| Formula | Symmetry | Case | Method | Remark | Mean electron effective mass [electron masses] |
|---|---|---|---|---|---|
| Mg4CdZnS6 | P2/m | - | SCAN | - | 0.32 |
| SrBa2Sb2 | P-3m1, #164 | - | r2SCAN | - | 0.40 |
| TlCs3F4 | R3m, #160 | - | r2SCAN | - | 0.66 |
| AlSc2YN4 | C2/m, #12 | - | PBEsol | doubtful: the gap is so narrow that the bands may be inverted | 0.26 |
| Ga2InTeSe2 | - | ultrathin sheet, uniaxial strain of +3% in the sheet plane, transverse to the shortest primitive vector | WC | - | 0.15 |
| Sn2GeSi5 | P1 | - | MS1 | - | 0.19 |
| ZrCaP2O8 | C2/m, #12 | - | rSCAN | - | 1.70 |
| ordered PbI1.5Br0.5 | P-3m1, #164 | in the unit cell of Ba2I3Br | HSE06 | doubtful: two programs disagree under PBEsol | 0.35 |
| AlLiSe2 | Aem2, #39 | - | PBEsol | - | 0.30 |
| Ba2BiCl | R-3m | - | r2SCAN+rVV10 | - | 0.40 |
| ordered Sn1.5GeSi0.5N4 | R3m, #160 | uniaxial [1-100] strain of +1%, laterally clamped | r2SCAN | - | 0.20 |
| C22F14 | C2/m, #12 | - | rVV10 | doubtful | 1.42 |
| RuO4 | C2/c | at 2 GPa | SCAN | - | 2.35 |
| ordered In0.5Ga0.5S | P3m1, #156 | - | HSEsol | - | 0.20 |
| BaAl2O4 | P6322 | - | AK13 | doubtful | 0.58 |
| ordered PbS0.625Se0.125Te0.25 | P2/m, #10 | - | optB88-vdW | doubtful | 0.15 |